Calculated properties

Compound, Space group, System, Functional, Remark, Q at fixed vacancy concentration [eV]
OsAl, Pm-3m, "yttrium diffusion by exchange with a vacancy, on the Al sublattice, in a pair with one Al vacancy", PBEsol on r²SCAN geometries, the same calculation in r2SCAN missed its lab check; an upper bound, 3.65